According to DFT-r2SCAN, orthorhombic Pr3Cu4Sn4 [Immm] has a ħω_p of 3.0 eV, an rms Fermi velocity of 0.60 ×10⁶ m/s, a total DOS at the Fermi level (both spins) of 0.20 per eV per atom, an electron-phonon coupling strength of 0.19, a transport electron-phonon coupling constant of 0.19 and a phonon energy ħω where cumulative λ_tr(ω) reaches λ_tr/2 of 12 meV.

According to DFT-r2SCAN, La(CN2)Cl [P21/m] has a formation energy per atom of -1.47 eV per atom.

At the HSE06 + SOC level, electrons as charge carriers in triclinic Pb2Se5 [P1] shows a Seebeck coefficient at 300 K and a carrier concentration of 1e+18 cm⁻³ of -497 μV/K, a Seebeck coefficient at 300 K and a carrier concentration of 1e+19 cm⁻³ of -305 μV/K, a Seebeck coefficient at 300 K and a carrier concentration of 1e+20 cm⁻³ of -145 μV/K and a Seebeck coefficient at 300 K and a carrier concentration of 1e+21 cm⁻³ of -29 μV/K.

According to DFT-r2SCAN, Mg2(AsO4)F [Cc] has a highest polar LO phonon frequency of 933 cm-1.

At the DFT-r2SCAN level, BiInO3 [Pnma] shows an average phonon frequency of the Bi atoms of 103 cm-1, an average phonon frequency of the In atoms of 171 cm-1 and an average phonon frequency of the O atoms of 360 cm-1.

According to r²SCAN+U and HSE06, monoclinic LaZnFeSnO6 [Pc] has a maximum thickness-shear electromechanical coupling coefficient k² of 8.8 %, a maximum effective transverse piezoelectric stress constant of a clamped thin film of 1.69 C/m² and a maximum energy harvesting figure of merit of 16.5 GPa.

At the DFT-r2SCAN level, cubic Ca6HfO8 [Fm-3m] (for T = 300 K) shows a cutoff frequency for 50% of the phonon heat transport of 69 cm-1 and a cutoff frequency for 90% of the phonon heat transport of 204 cm-1.

At the DFT-r2SCAN level, orthorhombic La(CN2)F [Cmcm] shows a static dielectric constant ε_0 of 14.5.

According to r²SCAN + SOC, electrons in PbSb2O6-type SrSb2O6 [P-31m] has a Seebeck coefficient at 600 K and a carrier concentration of 1e+18 cm⁻³ of -475 μV/K, a Seebeck coefficient at 600 K and a carrier concentration of 1e+19 cm⁻³ of -280 μV/K and a Seebeck coefficient at 600 K and a carrier concentration of 1e+20 cm⁻³ of -112 μV/K.

According to DFT-r2SCAN, rhombohedral UAs [R-3m] has a calculated VBM–CBM gap of 0.00 eV. Measurements on UAs (Fm-3m) find a band gap of 0 eV (a metal, no gap).

At the DFT-r2SCAN level, Cu2FeInSe4 [I-42m] shows an average phonon frequency of the Cu atoms of 122 cm-1, an average phonon frequency of the Fe atoms of 188 cm-1, an average phonon frequency of the In atoms of 118 cm-1 and an average phonon frequency of the Se atoms of 154 cm-1.

According to DFT-r2SCAN, monoclinic Ag3SiF7 [Cm] has a centre of the most intense infrared absorption band of 726 cm-1, an integrated IR intensity (strongest peak) of 645 km/mol, an infrared intensity sum of 3026 km/mol and a highest polar LO phonon frequency of 787 cm-1.

At the r²SCAN+U level, NiCrO4 [Cmcm] shows an energy above hull (E_hull) of 0.0 meV/atom and a ρ_calc of 4.19 g/cm3.

According to DFT-r2SCAN, monoclinic Mg2Si2As3P [C2] has an elastic tensor component C11 of 110 GPa, an elastic tensor component C12 of 54.5 GPa, an elastic tensor component C13 of 35.3 GPa, an elastic tensor component C22 of 112 GPa, an elastic tensor component C23 of 50.2 GPa and an elastic tensor component C33 of 124 GPa.

At the DFT-r2SCAN level, kappa-AlF3 shows a formation energy per atom of -3.85 eV per atom. Experiment gives AlF3 (R-3c) a formation enthalpy of -356 kcal/mol, or -3.859 eV/atom (298 K).

At the DFT-r2SCAN level, tetragonal Sm2ReO5 [P4/n] (for T = 600 K) shows a phonon frequency below which 50% of the heat is carried for a grain size of 100 nm of 55 cm-1 and a phonon frequency below which 90% of the heat is carried for a grain size of 100 nm of 397 cm-1.